r²SCAN+U run on MnInWO6 [No. 102] finished: mass per unit volume = 7.15 g/cm^3